At the rev-vdW-DF2 level, the reaction CHCHCHCHCHO* + O* → CHCHCHCCHO* + OH* on the Cu(111) surface (remark: not checked against measurements) shows an energy of reaction with all species adsorbed separately of -0.06 eV.